First-principles data

crystal; symmetry; system; functional; remark; result; experiment
anti-K2NiF4-type Ca4As2O; -; -; r2SCAN meta-GGA; -; bulk modulus 62 GPa; -
Mn2TiO4; P4322; -; r²SCAN+U; -; bulk modulus 156 GPa; -
half-Heusler MgNiBi; -; -; r2SCAN meta-GGA; -; "shear modulus 41 GPa; Young's modulus 104 GPa"; -
MnP-type RhGe; -; -; r2SCAN meta-GGA; -; "density 9.64 g/cm³; energy above competing phases -59 meV/atom; cohesive energy 5.21 eV/atom; states at Fermi level 0.46 per eV per atom"; density = 9.7 g/cm³ (calculated from X-ray cell)
Ti2NbMo2; R-3m; -; r2SCAN meta-GGA; the magnetic order is undecided; "largest atomic moment 0.13 μB; magnetisation 0.04 T; size of the spin polarisation at Fermi level 2 %; lead of parallel spins over the best other order 1 meV per magnetic atom"; -
C11H15BF2; P-1, No. 2; (110)-oriented surface; r²SCAN+rVV10; -; surface energy 0.16 J/m2; -
HgGa2Se3; P21/m; -; r2SCAN meta-GGA; -; formation energy -0.53 eV/atom; -
SrSbF5; Pbcm, No. 57; -; diffusion Monte Carlo on cohesion (with LDA's fixed nodes); -; cohesive energy by diffusion Monte Carlo 4.45 eV per atom; -